{"compound": "gas-phase dissociation Zr(NHMe)4 → Zr(NHMe)3 + NHMe", "method": "B2GP-PLYP-D3(BJ)//ωB97X-D3(BJ)", "remark": "not checked against measurements", "BDE at 0 K [eV]": 3.98}
{"compound": "dimerized (100) surface of Si₀.₅Ge₀.₅ with (2×1) periodicity and one hydrogen atom adsorbed on each dimer atom", "system": "O atom (in C5H13AlO; bonded to C and Al, and to Si of the surface) of reacted AlMe2(OiPr) (inserted into a surface Ge-Si bond), adsorbed at an areal density of 0.82/nm²", "method": "PBEsol ΔSCF on r²SCAN+rVV10 geometries", "remark": "its lab check passed, but had no case like this; one random arrangement of the alloy; other products may be lower", "O 1s binding energy (referenced to the vacuum level of the adsorbate-free surface, calibrated to one measured line) [eV]": 537.68}
{"compound": "InGaZnO₄ with an amorphous structure", "system": "interstitial H (charge 0; as H on metal; nearest metals Zn at 1.7 Å, Zn at 1.8 Å, In at 2.4 Å, Zn at 2.5 Å and In at 3.2 Å)", "method": "DFT-r2SCAN", "remark": "not checked against measurements; a learned potential made the glass; this form is never the stable one in HSE06", "rms width of the whole ESR spectrum from In, Ga and H hyperfine coupling [mT]": 18.1, "rms EPR linewidth ΔB_rms (whole pattern, In, Ga and H hyperfine structure, top-contributing nucleus left out) [mT]": 12.6, "effective fraction of the ~170-atom cell over which the spin is delocalised (participation ratio)": 0.045}
{"compound": "TiCl₃ surface species on an Al₃Ti(110) slab with aluminum termination", "method": "detailed balance with unit sticking on rev-vdW-DF2", "remark": "this method missed its lab check on binding energies", "log10 of the desorption rate constant in s⁻¹ at 200 °C": -9.6, "log10 of the desorption rate constant in s⁻¹ at 300 °C": -4.9, "log10 of the desorption rate constant in s⁻¹ at 400 °C": -1.6}
{"compound": "bare Pt(111)", "system": "one impact of a neutral 14.3 eV Xe atom, incident at 45° from the normal, on a line that passes 0.88 Å from Pt at the top and 1.29 Å from Pt at the top, slab at 0 K, at the moment of the greatest force on the projectile", "method": "r²SCAN molecular dynamics", "remark": "one trajectory, not a mean", "net force on the projectile [eV/Å]": 27.0, "distance r from the incident particle to the nearest Pt atom [angstrom]": 1.96, "instantaneous penetration depth of the projectile from the topmost host atom (negative above it) [angstrom]": -1.68, "projectile kinetic energy Ek [eV]": 4.85}
{"compound": "gas-phase reaction GaH2(OMe) → GaH(OMe) + H", "method": "r²SCAN-D4//PBE0-D3(BJ)", "remark": "not checked against measurements", "BDE at 298 K [kJ mol⁻¹]": 320.6}
{"compound": "Al2O3 on As-terminated GaAs(001)", "system": "Al atom (bonded to 5 O at 1.74 to 2.08 Å; 5.2 Å into the amorphous Al2O3 from the interface) in a stack", "method": "PBEsol ΔSCF on HSE06 geometries", "remark": "atoms' shifts narrowly missed their lab check; one small model of the interface; the frozen core made Al's shifts 12% off in test molecules", "Al 2p core-level shift with respect to the mean binding energy in the a-Al₂O₃ interior [eV]": 0.07, "initial-state Al 2p core-level shift with respect to the average line position inside the a-Al₂O₃ [eV]": 0.04, "Al 2p binding-energy shift due to final-state effects (reference: average line inside the amorphous Al₂O₃ film) [eV]": 0.03}
{"compound": "diamond cubic Si", "system": "arsenic–nitrogen complex (As(Si)–Nᵢ), most stable configuration of each charge state", "method": "DFT-r2SCAN", "remark": "the pair may not be bound", "lowest principal value of the force dipole tensor at defect charge q = +2, Fermi level at the top of the valence band (positive when it dilates the crystal) [eV]": -7.3, "elastic dipole tensor, middle principal component, q = +2, EF at VBM, positive if the defect expands the lattice [eV]": 7.4, "maximum eigenvalue of the elastic dipole tensor Pij for q = +2 and EF = E_VBM (positive = expansive) [eV]": 15.3}
{"compound": "the reaction BH3* → BH2* + H* on Mo(110) precovered with 5.3 Cl per nm²", "system": "1.12 nm² cell", "method": "optB88-vdW//rev-vdW-DF2", "remark": "the same calculation in rev-vdW-DF2 missed its lab check on clean surfaces' barriers; the layer rearranges into a higher form than its reference, and a lower one may exist", "reverse activation energy relative to the separately adsorbed products [eV]": 0.56}
{"compound": "bare Ru(0001) surface", "system": "reaction Hf(NMe2)4 → Hf(NMe2)3* + NMe2* (Hf(NMe2)4 = tetrakis(dimethylamido)hafnium) at a full inhibitor layer of 1-hexyne (bound by BuCCH → C6H9* + ½ H2; 6.3 per nm²), lateral cell area: 1.57 nm²", "method": "optB88-vdW//r²SCAN+rVV10", "remark": "not checked against measurements; a structure isn't fully relaxed; a surface atom is drawn up, over an unknown barrier; from a constrained structure, not a true saddle", "energy of the transition state with respect to the separated reactants [eV]": 7.59, "activation energy from the adsorbed state [eV]": 8.41, "transition-state destabilization by the inhibitor (positive if raised), inhibited minus uninhibited surface at their respective best sites [eV]": 10.15}
{"compound": "F atom elimination from ZrF₂Cl₂ upon gas-phase electron capture to leave the ZrFCl₂⁻ anion", "method": "B2GP-PLYP-D3(BJ)//ωB97X-D3(BJ)", "remark": "not checked against measurements; a ground state's spin is unsure", "0 K thermochemical threshold energy [eV]": 5.30}
{"compound": "a-SiO₂ with 4.1 F/nm²", "system": "reaction F* + SiMe3(NMe2) → NMe2* + SiMe3F (SiMe3(NMe2) = (dimethylamino)trimethylsilane), in-plane cell area 1.45 nm², pressure of the gas 10 Pa", "method": "transition-state theory on r²SCAN+rVV10", "remark": "this method missed its lab check on sticking probabilities; one patch of a glass that a learned potential made; the slab has a lower form; with estimated vibrations", "log10 of the site-normalized net reaction rate in s⁻¹ at 150 °C, with competing channels neglected": -10.1, "log10 of the site-normalized net reaction rate in s⁻¹ at 250 °C, with competing channels neglected": -8.8, "log10 of the site-normalized net reaction rate in s⁻¹ at 350 °C, with competing channels neglected": -7.9, "log10 of the site-normalized net reaction rate in s⁻¹ at 450 °C, with competing channels neglected": -7.3}
{"compound": "Cu₂O", "space_group": "Pn3̄m", "system": "oxygen vacancy defect, charge 0, atom: Cu with 1 O at 1.94 Å and 3 Cu at 2.43 to 2.44 Å, 1.5 Å from the defect", "method": "PBEsol ΔSCF on r²SCAN geometries", "remark": "such values missed their lab check, which had only other elements", "Cu 2p core-electron binding energy shift (ΔCEBE) relative to the pristine lattice [eV]": -0.09}
{"compound": "amorphous 1:1:2 indium-gallium-zinc oxide", "system": "O atom (bonded to 1 In, 1 Ga and 1 Zn; 3.07 Å from the defect) at an O vacancy holding one H (charge +1; as H on metal; the missing O was bonded to 1 In and 2 Zn; nearest metals Zn at 1.8 Å, Zn at 1.9 Å, In at 2.8 Å, Zn at 2.8 Å and Zn at 3.3 Å)", "method": "HSE06 on r²SCAN geometries", "remark": "such values missed their lab check; a learned potential made the glass", "¹⁷O QCC (C_Q) [MHz]": 4.65}
{"compound": "β-Ga₂O₃ (C2/m) with 8.33% Ge occupancy of the Ga sublattice (N_Ge = 3.2×10²¹ cm⁻³)", "system": "periodic neutral impurity centers of C1h symmetry, 4 O in the first coordination shell, pristine r2SCAN lattice vectors, non-SOC calculation", "method": "LAK on r²SCAN geometries", "remark": "the same calculation in HSE06 missed its lab check; another form is close in energy, and other methods may prefer it", "theoretical Eg(doped) − Eg(undoped), taken between host-like band edges [eV]": -0.284}
{"compound": "diamond (C)", "system": "substitutional copper atom, charge 0, spin 3/2, about Td symmetry, nucleus: C with 4 C at 1.53 to 1.55 Å, 3.92 Å from the atom with the most spin, mean of 12 alike", "method": "r²SCAN on HSE06 geometries", "remark": "in a test radical the isotropic part was over 25% off the all-electron value", "A_iso(¹³C) [MHz]": 9.99, "anisotropic ¹³C HFC A_aniso (A∥ = A_iso + 2A_aniso) [MHz]": 1.59}
{"compound": "gaseous Zr(OiPr)⁻", "system": "triplet, anion of: isopropoxozirconium", "method": "PBE0-D3(BJ)//ωB97X-D3(BJ)", "remark": "the singlet is spin-contaminated, so the true gap is probably about twice this", "singlet–triplet splitting ΔEST (singlet minus triplet, no ZPE) [eV]": 0.26}
{"compound": "substitutional Ag at a top-layer Al site of the Al-terminated θ-CuAl₂(001) surface", "method": "RPBE on rescaled rev-vdW-DF2 geometries", "remark": "the same calculation in rev-vdW-DF2 missed its lab check on pure metals", "Ag-for-Al substitution energy vs. solid silver and aluminum [eV]": 0.04, "energy of the impurity at this site relative to the same kind of site 4.7 Å deep (negative means more stable here) [eV]": -0.37}
{"compound": "the reaction cyclo[CH(SiH3)CHCHCHCH]* → (Cp)* + SiH3* on Ni-terminated δ-Ni2Si(100) (axes b < a < c)", "method": "harmonic transition-state theory on RPBE//rev-vdW-DF2", "remark": "it probably has a faster way to split", "log10 of the forward rate constant in s⁻¹ at 200 °C": 2.9, "log10 of the forward rate constant in s⁻¹ at 300 °C": 4.9, "log10 of the forward rate constant in s⁻¹ at 400 °C": 6.4, "log10 of the backward rate constant in site⁻¹ s⁻¹ at 300 °C and unit coverages": 1.4, "log10 γ at 300 °C, γ = reaction probability per gas-surface collision": -0.9}
{"compound": "NH₂/NH-terminated β-Si₃N₄(0001) (6.0 and 6.0 nm⁻², respectively)", "system": "etch step (*N)SiF3 + HCOOH(g) → *NH + SiF3(OCHO)(g) (HCOOH breaking the last Si-N back bond; once the site has reacted with 2 HF), lateral cell area of 1.50 nm²", "method": "r²SCAN+rVV10", "remark": "this method missed its lab check on barriers", "activation barrier relative to the adsorbed state [eV]": 0.84, "ETS − E_separated reactants [eV]": 0.08, "reverse activation energy from an intermediate [eV]": 1.15, "effective barrier including desorption, defined as the largest rise from any state to a later state [eV]": 1.01}
{"compound": "CH₂C on a C54 TiSi₂(131) surface terminated by both Si and Ti atoms (indexed with a < b < c)", "method": "rev-vdW-DF2", "shortest adsorbate-to-substrate C–Si bond distance [angstrom]": 1.90, "shortest adsorbate-to-substrate C–Ti bond distance [angstrom]": 2.24, "d_C–C of the adsorbed species [angstrom]": 1.39, "longest carbon-hydrogen bond length in the adsorbate [angstrom]": 1.10}
{"compound": "the Σ83 (735)[11-2] symmetric tilt grain boundary in fcc Ag", "method": "PBEsol + Landauer transport", "remark": "the same calculation in r2SCAN missed its lab check", "areal resistance [fΩ m²]": 0.235, "average probability of electron reflection [%]": 17.1, "G/A (Landauer) [×10¹⁵ S/m²]": 0.7258}
{"compound": "reaction Si(CH₃)₃(NHSi(NH₂)₃) + H₂O = Si(CH₃)₃(NH₂) + Si(OH)(NH₂)₃ (aqueous, as written)", "system": "1 M in pure H2O, no dissociation, no explicit solvent waters", "method": "r²SCAN-D4/SMD//B3LYP-D4", "remark": "checked against only a few measurements", "Gibbs free energy of reaction at 25 °C [kJ mol⁻¹]": -45.1}
{"compound": "freestanding (112̄0)-oriented α-Al₂O₃ (corundum structure, R3̄c) film 6 cation layers thick", "system": "top and bottom surfaces each with 1 NH₃ added per 36 Å², Miller indices of the 4.8 × 4.8 × 13.0 Å cell", "method": "one-shot HSE06 on r²SCAN+rVV10 orbitals and geometries", "remark": "this method missed its lab check; sensitive to the arrangement of H; the k-mesh can miss a band edge", "IE from the bulk valence band edge (two-face mean) [eV]": 7.51}
{"compound": "gas-phase reaction ZnMe(OiPr) → ZnMe + OiPr", "method": "ωB97M-V//PBE0-D3(BJ)", "remark": "not checked against measurements", "BDE at 298 K [kJ mol⁻¹]": 369.2, "G(products) − G(reactants) at 298 K and 1 bar [kJ mol⁻¹]": 322, "G(products) − G(reactants) at 500 K and 1 bar [kJ mol⁻¹]": 287, "G(products) − G(reactants) at 700 K and 1 bar [kJ mol⁻¹]": 253}
{"compound": "CaIn2", "space_group": "P63/mmc", "system": "r2SCAN structure", "method": "r²SCAN+SOC + Boltzmann transport with a constant mean free path", "remark": "not checked against measurements", "three-axis average of the transverse orbital MR at a field-mean free path product of 100 T nm [%]": 1.6, "three-axis average of the transverse orbital MR at a field-mean free path product of 1000 T nm [%]": 92, "relative resistivity change from orbital motion in a longitudinal magnetic field, averaged over three axes at Bℓ = 100 T nm [%]": 0.20, "relative resistivity change from orbital motion in a longitudinal magnetic field, averaged over three axes at Bℓ = 1000 T nm [%]": 5.0}
{"compound": "the aqueous cleavage of the Si-Si bond of Si(OH)-Si under the dimer of a nine-atom cage cut from Si(100) and capped with H (a cluster model of silicon) by OH⁻", "system": "3 further explicit waters, etchant at 1 mol/L, associative path", "method": "ωB97M-V/C-PCM//B3LYP-D4", "remark": "this method missed its lab check", "G(reactant complex) − G(separated reactants) at 25 °C [kJ mol⁻¹]": -21.1, "G(TS1) − G(separated reactants) for Si–O bond formation with H transfer at 25 °C [kJ mol⁻¹]": 31.9, "ΔG(INT1, adduct) at 25 °C relative to separated reactants [kJ mol⁻¹]": -2.4, "free energy of the second transition state (Si–Si bond breaking) with respect to the isolated reactants at 25 °C [kJ mol⁻¹]": -0.6, "ΔG(IM2) relative to isolated reactants (bond cleaved, new group on central atom, T = 25 °C) [kJ mol⁻¹]": -23.8, "Gibbs free energy change at 25 °C from the isolated reactants to the third transition state (transfer of hydrogen) [kJ mol⁻¹]": -10.1}
{"compound": "L12 Al3Sc", "space_group": "Pm-3m", "system": "Zr on Sc's site", "method": "RPBE", "remark": "not checked against measurements", "Ω_rel [Å³]": -0.7, "biaxial strain coefficient of the formation energy, (001) plane, tensile strain positive [meV/%]": 5, "formation energy change per unit tensile strain under [100] uniaxial stress [meV/%]": 2}
{"compound": "YAl₃N₄", "space_group": "Cm", "system": "germanium on the aluminum site, ordered-alloy cell, site 2a, N coordination number 4, mean interatomic distance to these N atoms 1.96 Å", "method": "DFT-r2SCAN", "number of unpaired spins in charge state +1": 0.0, "number of unpaired spins in charge state 0": 1, "number of unpaired spins in charge state -1": 0.0}
{"compound": "one Al atom on free-standing graphene with a divacancy rebuilt as three pentagons and three heptagons", "method": "RPBE on r²SCAN+rVV10 geometries", "remark": "not checked against measurements", "out-of-plane migration barrier through the layer from the landing site [eV]": 4.45}
{"compound": "gaseous YCl3(C2H4)⁻", "system": "doublet, anion of: trichloro(ethylene)yttrium", "method": "ωB97X-D3(BJ)", "maximum Hirshfeld atomic spin population for Cl": 0.02, "Hirshfeld spin population on the ethylene ligand": 0.72}
{"compound": "monoclinic (P21/c) ZrO2 with Mg on 6.25% of the cation sites and compensating vacancies on 3.12% of the O sites", "system": "stress-free, one quasi-random Zr30Mg2O62 cell", "method": "r²SCAN+rVV10", "effective CN of Mg": 5.7, "mean bond length at Mg sites [angstrom]": 2.113, "effective CN of Zr": 6.6, "mean bond length at Zr sites [angstrom]": 2.134, "effective CN of O": 3.4, "mean bond length at O sites [angstrom]": 2.135}